formula  symmetry  case  theory  remark  formation energy [eV per atom]
NiRuVSi3  Pmm2  -  MACE-MPA-0 (machine-learned potential)  -  -0.3
TiCrV2  P4/mmm  -  RPA@r2SCAN  -  0.1
PtCaS3  P63/mmc  -  SCAN  doubtful: it includes the strain energy of another functional's geometry  -0.9
HgBe4Te5  I-4m2  -  HSE06  doubtful: it includes the strain energy of another functional's geometry  -0.4
SnMn4Sr2Si3  Amm2  -  BEEF-vdW  doubtful: it includes the strain energy of another functional's geometry  -0.2
ZnLiRbS2  I-4m2  -  LDA  doubtful: it includes the strain energy of another functional's geometry  -1.3
Sn3ZnO4  I4mm  -  HSE06+D3(BJ)  doubtful: it includes the strain energy of another functional's geometry  -1.2
CdGa2SnAs4  I-42m  -  r2SCAN  -  -0.3
IrPdSi2  P4mm  -  LDA  -  -0.6
Zn4HgO5  C2/m  -  AM05  -  -1.2
W5Cu  C2/m  -  HSE06  -  0.5
In2V3TiSi2  P3m1  -  r2SCAN+D3(BJ)  -  0.0
Al2CoRh2FeMn2  P-4m2  -  PBEsol  -  -0.4
AlCu5Ni6  Immm  -  PBEsol  -  -0.1
CuAgBrI  P3m1  -  RPA@r2SCAN  -  -0.5
Mn2Nb5Ta5  Pmm2  Pmm2-ordered, unlike-pair fraction 41%  OFR2  doubtful: it includes the strain energy of another functional's geometry  0.0
AlAu6La2  P-3m1  -  OFR2  doubtful: it includes the strain energy of another functional's geometry  -0.7
FeAlCa6O2  Fm-3m  -  r2SCAN  -  -1.1
Ge2Si7C3  Cm  -  N12  doubtful: it includes the strain energy of another functional's geometry  0.3
In5AlP5Bi  P3m1  -  HSE06  doubtful: it includes the strain energy of another functional's geometry  -0.3
TaW2Al  Fm-3m  -  r2SCAN  -  0.1
IrSn  Cmcm  -  MS-B86bl  doubtful: it includes the strain energy of another functional's geometry  -0.2
Hg2GeSe4  I-42m  -  HSE06  -  -0.3
Al5NiWTa  Pmm2  -  PBEsol  -  -0.2
Ti3SSe3Te2  P3m1  -  LDA  doubtful: it includes the strain energy of another functional's geometry  -1.0
CuAuSr2P2  P-6m2  -  LDA  doubtful: it includes the strain energy of another functional's geometry  -0.9
Ca3Au2Hg2Sb4  P-3m1  -  LDA  doubtful: it includes the strain energy of another functional's geometry  -0.6
PtLaO4  P-1  -  PBEsol  -  -1.6
SnCdPb6S8  P2/m  -  SevenNet-0 (machine-learned potential)  -  -0.5
ZrGeO4  R-3m  -  PBEsol  -  -2.3
ScHfNi4Si2  Amm2  -  SevenNet-0 (machine-learned potential)  -  -0.7
Cu6Sn  R-3m  -  PBEsol  -  0.0